According to r²SCAN, Sc4RhZn3 in P4/mmm has a width of hyperbolic range of 0.00 eV and a mean interband ε2 from 800 to 2500 nm of 14.
At the r²SCAN level, Ca4HfTa3N8 in R-3m shows a width of hyperbolic range of 0.26 eV and a mean interband ε2 from 800 to 2500 nm of 3.0.
At the r²SCAN level, La3In5 in Cmcm shows a width of hyperbolic range of 0.00 eV and a mean interband ε2 from 800 to 2500 nm of 34.
At the r²SCAN level, La4Cu3Zn in Pmm2 shows a width of hyperbolic range of 0.00 eV and a mean interband ε2 from 800 to 2500 nm of 40.
According to r²SCAN, LaMgPdZn2 in Imm2 has a width of hyperbolic range of 0.00 eV and a mean interband ε2 from 800 to 2500 nm of 42.
At the r²SCAN level, YPd4In8 in I4/mmm shows a width of hyperbolic range of 0.00 eV and a mean interband ε2 from 800 to 2500 nm of 37.
According to r²SCAN, Ca3Pd2Ga4 in C2/m has a width of hyperbolic range of 0.00 eV and a mean interband ε2 from 800 to 2500 nm of 41.
At the r²SCAN level, Ti2PdN in P6_3/mmc shows a width of hyperbolic range of 0.00 eV and a mean interband ε2 from 800 to 2500 nm of 40.